Computed values

ZrSnS4 (Pmc21), sheet, 2 layers
functional: HSE06+D3
ionization potential (IP): 7.3 eV

CuIn (I4/m), neutral native In interstitial (In_i), 24-atom cell, In-rich
functional: DFT-r2SCAN
energy of formation: 0.7 eV

Co2NiTa (P4/mmm), neutral vacancy on the Ta sublattice (VTa), 32-atom cell
functional: BEEF-vdW
density of states within about 0.4 eV of the Fermi energy: 0.860 states/eV per atom
spin polarization P close to the Fermi level: -51.61 %
net spin magnetic moment per cell: 10.78 μ_B
largest local magnetic moment (spin contribution): 0.927 μ_B

Cd6S2SeTe3 (Cm)
functional: DFT-r2SCAN
m_e*: 0.11 m₀

Rh2Sc7Se2, (010)-oriented film, about 14 Å thick (on the ordered crystal's own axes)
functional: optB88-vdW
calculated bandgap: 0.0 eV

Ga3LaPt(100) surface (I4mm), 10.8 Å film
functional: HISS
calculated bandgap: 0.0 eV

Au2InSn3 (P-6m2), Al-on-Sn substitution (AlSn) (site 4 of 4), 1 in 18
functional: DFT-PBEsol
remark: doubtful
substitutional energy: 0.0 eV

Ir2CoPt (R3m), neutral Co vacancy, 36-atom cell
functional: DFT-PBEsol
remark: doubtful
net spin magnetic moment per cell: 12.53 μ_B

InGa3AsSb3 (Pm), Te substituting for Sb (site 2 of 3), 1 in 12
functional: SevenNet-0 (machine-learned potential)
substitutional energy: -0.4 eV

Ag6CaSr2, (10-10)-oriented film, about 7 Å thick ({11-20} on the underlying hexagonal axes), with Cu for the outermost Ag
functional: DFT-HSE06
calculated bandgap: 0.0 eV

BaLa2O6Sn(001) surface (P2_1/c), 8.7 Å film
functional: DFT-PBEsol
ionization potential (IP): 3.9 eV

MnAuZn2 (I-4m2), (100) surface, 6.0 Å film
functional: DFT-r2SCAN
surface energy per unit area: 1.2 J m-2